First-principles data

| Compound | Case | Functional | Remark | Initial-state O 1s binding-energy shift (relative to its element's mean in the defect-free film) [eV] | Initial-state O 1s binding-energy shift (relative to the same atom without the defect) [eV] |
|---|---|---|---|---|---|
| amorphous indium-gallium oxide (3:1 In:Ga) | O atom (bonded to 2 In and 1 Ga; 3.13 Å from the defect) at interstitial H (charge -1; as H on metal; nearest metals In at 1.8 Å, In at 2.0 Å, Ga at 2.8 Å, In at 3.0 Å and Ga at 3.1 Å) | r2SCAN | not checked against measurements; a learned potential made the glass; usually not the lowest form at this charge; without the cell's charged background, about 0.2 eV higher per unit of positive charge; with the core hole its sign may differ | 0.15 | -0.15 |
| amorphous form of InGaZnO4 | O atom (bonded to 2 In, 1 Ga and 1 Zn; 3.65 Å from the defect) at an O vacancy (charge +2; the missing O was bonded to 2 In and 2 Ga; nearest metals Ga at 2.2 Å, In at 2.3 Å, Ga at 2.3 Å, In at 2.7 Å and Zn at 3.0 Å) | r2SCAN | not checked against measurements; a learned potential made the glass; includes a lasting rearrangement of the glass; without the cell's charged background, about 0.2 eV higher per unit of positive charge; with the core hole its sign may differ | 0.04 | 0.04 |
| amorphous indium gallium zinc oxide with an atomic ratio of In:Ga:Zn = 1:3:2 | O atom (bonded to 2 In and 1 Ga; 2.58 Å from the defect) at an O vacancy holding one H (charge -1; as H on metal; the missing O was bonded to 1 In and 2 Ga; nearest metals Ga at 1.8 Å, Ga at 2.0 Å, Ga at 2.8 Å, In at 3.0 Å and Zn at 3.3 Å) | r2SCAN | not checked against measurements; a learned potential made the glass; metals trap two of the electrons, and in HSE06 such forms are almost never as stable as charge +1; includes a lasting rearrangement of the glass; without the cell's charged background, about 0.2 eV higher per unit of positive charge; with the core hole its sign may differ | 0.01 | -0.06 |
| amorphous Ga2O3 | O atom (bonded to 4 Ga; 2.79 Å from the defect) at an O vacancy holding two H (charge 0; as two H on metals; the missing O was bonded to 3 Ga; nearest metals Ga at 1.6 Å, Ga at 1.8 Å, Ga at 2.7 Å, Ga at 2.8 Å and Ga at 3.4 Å) | r2SCAN | not checked against measurements; a learned potential made the glass; with the core hole its sign may differ | 0.69 | 0.08 |
| amorphous In-Ga oxide (In:Ga = 1:2) | O atom (bonded to 1 In and 2 Ga; 3.05 Å from the defect) at an O vacancy (charge +2; the missing O was bonded to 2 In and 1 Ga; nearest metals Ga at 2.1 Å, In at 2.4 Å, In at 2.7 Å, Ga at 3.0 Å and Ga at 3.4 Å) | r2SCAN | not checked against measurements; a learned potential made the glass; without the cell's charged background, about 0.2 eV higher per unit of positive charge; with the core hole its sign may differ | 1.15 | 0.66 |
| amorphous indium-gallium oxide (1:1 In:Ga) | O atom (of a hydroxyl; neighbours In at 2.13 Å (which has 5 O), In at 2.26 Å (6 O), In at 2.56 Å (6 O); H at 0.979 Å; 0.98 Å from the defect) at interstitial H (charge -1; as a hydroxyl; nearest metals In at 2.7 Å, In at 2.7 Å, Ga at 2.9 Å, In at 3.0 Å and In at 3.0 Å) | r2SCAN | not checked against measurements; a learned potential made the glass; metals trap two of the electrons, and in HSE06 such forms are almost never as stable as charge +1; without the cell's charged background, about 0.2 eV higher per unit of positive charge; with the core hole its sign may differ | 0.61 | 1.29 |
| amorphous indium gallium zinc oxide with an atomic ratio of In:Ga:Zn = 2:1:1 | O atom (neighbours Zn at 2.01 Å (which has 4 O), In at 2.08 Å (5 O), In at 2.09 Å (5 O); 2.56 Å from the defect) at an O vacancy holding one H (charge +1; as H on metal; the missing O was bonded to 1 In and 2 Ga; nearest metals Ga at 1.8 Å, In at 2.0 Å, Ga at 2.7 Å, Zn at 3.2 Å and In at 3.3 Å) | r2SCAN | not checked against measurements; a learned potential made the glass; without the cell's charged background, about 0.2 eV higher per unit of positive charge; with the core hole its sign may differ | 0.20 | 0.24 |
| amorphous In-Ga-Zn oxide (In:Ga:Zn = 5:1:3) | O atom (bonded to 2 In and 1 Ga; 2.68 Å from the defect) at an O vacancy holding one H (charge +1; as H on metal; the missing O was bonded to 3 In and 1 Ga; nearest metals Ga at 1.8 Å, In at 2.2 Å, In at 2.3 Å, In at 2.3 Å and In at 3.4 Å) | r2SCAN | not checked against measurements; a learned potential made the glass; without the cell's charged background, about 0.2 eV higher per unit of positive charge; with the core hole its sign may differ | -0.33 | -0.04 |